Formula & Space group & System & Functional & Remark & Result \\
\hline
isolated system of one neutral magnesium atom and one neutral zinc atom & - & lowest electronic state found, spin-unrestricted & scalar-relativistic r²SCAN & - & ⟨S^2⟩ at 3 Å separation 0.00 \\
reaction SiC* → C* + Si* on Si-terminated PtSi(011) (axes b < a < c) & - & - & harmonic transition-state theory on r²SCAN+rVV10//rev-vdW-DF2 & the same calculation in rev-vdW-DF2 missed its lab check on barriers & 200 °C forward rate constant, log10(k/s⁻¹) 0.2; 300 °C forward rate constant, log10(k/s⁻¹) 2.5; 400 °C forward rate constant, log10(k/s⁻¹) 4.1; log₁₀(k_−1/s⁻¹), reverse step, per site with θ = 1 for each reacting adsorbate, T = 300 °C 7.4 \\
HCl on clean NiO(100) & - & coverage 0.73 per nm², reacted: split into Cl (on Ni) and H (on O), 1 Cl-H bond opened & HSE06-D3//r²SCAN+rVV10 & not checked against measurements; no Hubbard U & reactive chemisorption energy, gas-phase reference (negative = exothermic) -1.31 eV \\
rutile TiO2 with 2 Ti replaced by Sc and 1 oxygen vacancy in a supercell of 16 formula units & - & lowest arrangement found, stress-free, space group P1, the ideal rutile cell's axes a ≤ b & r²SCAN+rVV10 & not checked against measurements; the rutile cell can't hold a distortion that may lower it & lattice parameter along the a axis 4.607 angstrom; b lattice parameter 4.615 angstrom; lattice parameter c 2.999 angstrom; V_f.u. 31.86 Å3; max(abs(α − 90°), abs(β − 90°), abs(γ − 90°)) 1.8 ° \\
a-InGaZnO4 at a low density of 5.24 g/cm³ & - & O atom (neighbours Ga at 1.79 Å (which has 4 O), Ga at 1.79 Å (4 O); 2.98 Å from the defect) at an O vacancy (charge +2; the missing O was bonded to 2 In and 2 Zn; nearest metals Zn at 2.3 Å, Zn at 3.1 Å, In at 3.1 Å and In at 3.2 Å) & LAK on r²SCAN geometries & such values missed their lab check; a learned potential made the glass & ¹⁷O QCC (C_Q) -4.74 MHz; asymmetry parameter of the nuclear quadrupole interaction 0.53 \\
surface reaction MoO2Cl2* + H* ⟶ MoO2Cl* + HCl* on the Mo(110) slab & - & - & RPBE//rev-vdW-DF2 & probably too high; only an estimate, as no saddle converged & activation barrier with respect to the separately adsorbed reactants 2.32 eV \\
amorphous oxide of Ga and Zn in the atomic ratio 5:1 & - & O atom (bonded to 3 Ga; 3.90 Å from the defect) at an O vacancy (charge +2; the missing O was bonded to 4 Ga; nearest metals Ga at 1.9 Å, Ga at 2.1 Å, Ga at 2.2 Å, Ga at 2.4 Å and Ga at 3.6 Å) & LAK on r²SCAN geometries & such values missed their lab check; a learned potential made the glass & ¹⁷O QCC (C_Q) 5.50 MHz \\
Mo2N & #141 & vacancy-mediated migration of silicon, on Mo's site, paired with a vacancy of Mo & PBEsol on r²SCAN geometries & the same calculation in r2SCAN missed its lab check; the host's order may not be its lowest; the perfect host can distort, which makes this less sure; may not be converged with the cell's size & activation energy of diffusion at a fixed vacancy concentration 2.33 eV \\
gas-phase ligand-exchange reaction NiCl2 + BH3 → NiHCl + BH2Cl & - & - & collision-limit rate theory on CCSD(T)//ωB97X-D3(BJ) & not checked against measurements; no saddle was found, and the real rate may be far lower; a large T1 diagnostic; the pair may be trapped as a complex & upper bound on log10 k_HPL at 100 °C (k in cm³/molecule/s) -14.9; upper bound on log10 k_HPL at 200 °C (k in cm³/molecule/s) -13.3; upper bound on log10 k_HPL at 300 °C (k in cm³/molecule/s) -12.2; upper bound on log10 k_HPL at 400 °C (k in cm³/molecule/s) -11.5 \\
the aqueous oxidation of the Si-Si bond of SiH(SiH3)2-SiH3 (a cluster model of silicon) by H2O2 with F⁻ & - & 3 further explicit waters, etchant at 1 mol/L, its parts already together, multistep oxidation & r²SCAN-D4/SMD//B3LYP-D4 & this method missed its lab check & Gibbs free energy barrier at 25 °C (largest rise from the reactants or any preceding minimum) 65.1 kJ/mol; log10(k_Eyring/s⁻¹) per bond at 25 °C with 1 mol/L pre-associated etchant 1.4 \\
Nd-doped anatase TiO2 with 2 Nd substituting for Ti and 1 oxygen vacancy per 8 formula units & - & lowest arrangement found, stress-free, space group P1 & HSE06 on r²SCAN+rVV10 geometries & not checked against measurements; the anatase cell is probably only metastable; the anatase cell is partly reconstructed; 4f levels left out & calculated band gap 4.12 eV \\
amorphous Ta2O5 with 4.7 OH per nm² & - & dimethylbis(methylcyclopentadienyl)hafnium adsorbed, 1.27 nm² cell & transition-state theory on r²SCAN+rVV10 & not checked against measurements; one patch of a glass that a learned potential made; the slab has a lower form & E_a(molecular desorption, 250 °C) in the Arrhenius rate law 1.32 eV; log10 of the desorption prefactor of the molecularly adsorbed species in s⁻¹ at 250 °C 18.4; log10 k_des (k_des in s⁻¹) for desorption of the intact molecule at 150 °C 2.6; log10 k_des (k_des in s⁻¹) for desorption of the intact molecule at 250 °C 5.7; log10 k_des (k_des in s⁻¹) for desorption of the intact molecule at 350 °C 7.7; log10 k_des (k_des in s⁻¹) for desorption of the intact molecule at 450 °C 9.1 \\